First-principles data

| Compound | Space group | Case | Theory | Remark | Result |
|---|---|---|---|---|---|
| sapphire (Al2O3) | - | migration of the hafnium interstitial, path: the lowest for long-range travel along one line, charge +2 | HSE06 | not checked against measurements | E_m 2.76 eV; activation volume for migration (positive when the barrier increases with pressure) 0.5 Å^3; biaxial strain sensitivity of the activation energy for migration, (001) plane, tension positive -85 meV/%; min. dE_m/dε over orientations (uniaxial stress ∥ [100], tensile ε > 0) -89 meV/%; maximum strain derivative of the migration barrier over orientations, uniaxial stress along [100] (tensile strain positive) 28 meV/% |
| reconstructed bare β-Si3N4(0001) | - | recoil ejection of Si from the surface, kick 50° from the outward normal at a random open azimuth to the Si atom with 3 Si-N bonds to the surface, 0.66 Å below the highest atom, 1.50 nm² cell at 0 K, single trajectory after a 22.33 eV recoil | r²SCAN molecular dynamics | - | angle of departure from the surface normal as the recoiling SiN comes clear 60 deg; lateral KE of the ejected SiN as it comes clear 2.35 eV; rovibrational kinetic energy of SiN as it clears the surface 0.61 eV; kinetic energy in the slab upon escape of the SiN species 3.49 eV; maximum slab-atom displacement d_max as the SiN clears the surface 0.94 angstrom |
| pristine Al(111) after an uptake of 14.5 F atoms nm⁻² | - | recoil ejection of AlF from the surface, AlF kicked collectively along the outward normal, 1 Al–Al + 4 Al–F bonds to the surface, Al depth 1.46 Å below the top atom, cell area 0.83 nm², 0 K | r2SCAN | - | mean Bader charge on the bonded F neighbors before the kick -0.89 e |
| orthorhombic IrSi | Pnma | MnP structure with b < a < c, sheared on the (100) plane in the [010] direction, remaining stresses relaxed to zero | PBEsol | not checked against measurements | engineering shear strain γ_m corresponding to the stress maximum 21 % |
| a shorted capacitor of polar (Pca21) ZrO2 (001) between Ti-ended TiN(111) electrodes | - | 8 cation planes thick, rock-salt TiN strained to fit the film, abrupt single-domain model, polarization counted from cubic fluorite, with 1/2 O removed for each outermost cation at its top interface | r²SCAN+rVV10 | not checked against measurements | energy difference between polarization states (up minus down) -0.01 J m⁻²; first-order offset voltage applied to the top electrode to make P_up and P_down equally stable 0.01 V |
| clean Cu(111) | - | intact adsorbed POCl3, adsorbed at an areal density of 1.14/nm² | r²SCAN on r²SCAN+rVV10 geometries | at best metastable, as a reacted form is lower | adsorbate-modified work function 3.70 eV |
| ZrSiO4 | I41/amd | F on O's site next to P on Si's site, charge +1, spin 1/2, about Cs symmetry, nucleus: O with 1 P at 1.54 Å and 2 Zr at 2.27 to 2.28 Å, 1.54 Å from the atom with the most spin | r²SCAN on HSE06 geometries | this charge is never the stable one; in a test radical the isotropic part was over 25% off the all-electron value | ¹⁷O isotropic hyperfine coupling constant -61.6 MHz; ¹⁷O dipolar hyperfine coupling T (A∥ = a_iso + 2T) -15.2 MHz |
| p(2×2) asymmetric-dimer reconstruction of clean Si(100) | - | surface Si atom (bonded to 3 Si, and to Cl of the adsorbate; 0.3 Å below the adsorbate-free surface's top heavy atom; one of 3 alike) beside reacted MoCl5 (split into Cl3Mo (on Si) and 2 × Cl (on Si)), adsorbed at an areal density of 0.85/nm² | PBEsol ΔSCF on r²SCAN+rVV10 geometries | its lab check passed, but had no case like this; other products may be lower | Si 2p3/2 binding energy (referenced to the vacuum level of the adsorbate-free surface, calibrated to one measured line) 105.15 eV; Si 2p3/2 relative binding energy (substrate line set to zero) 0.81 eV |